Calculations on In2CN2O2 (space group P63/mmc, #194) with DFT (PBEsol) (remark: doubtful) yield a hole mass (harmonic mean over directions) of 1.316 m_e.
With hybrid DFT (HSE06), we obtain for Pb2Hg2SSe3 (space group R3m, #160) a calculated band gap of 0.77 eV.
With r2SCAN-L, we obtain for CdCrRh2 (space group P4/mmm, #123) a volume of 14.7 Å³/atom.
With DFT-LDA, we obtain for C4Cl3CoO4Pb (space group R3, #146) a calculated smallest direct gap of 1.994 eV.
Calculations on MnRhCoAl (space group P-42m, #111) with DFT-LDA yield a density of states within about 0.4 eV of the Fermi level of 0.592 states/eV per atom, a spin polarisation near the Fermi level of 64.34 %, a largest spin moment on one atom of 2.912 μB and an energy relative to the F-43m order of 25.59 meV/atom.
With DFT (r2SCAN), we obtain for C3H6MoN2O6 (space group P21/m, #11) (under 3 GPa) (remark: doubtful: the result may have an error that comes from the set-up or the analysis) a hole mass (harmonic mean over directions) of 4.278 m_e.
Calculations on CaMgGe (space group P-62m, #189) (uniaxially strained by +2.4% along [0001]) with DFT (PBEsol) yield an energy relative to the unstrained cell of 3.501 meV/atom and a uniaxial stress, positive in tension of 2.034 GPa.
With hybrid DFT (HSE06), we obtain for RbHg2ScTe4 (space group I222, #23) (under +0.75% shear between [010] and [100]) a calculated smallest direct gap of 2.371 eV, a hole mass (harmonic mean over directions) of 1.369 m_e, an energy relative to the unstrained cell of -0.361 meV/atom and a shear stress of 0.070 GPa.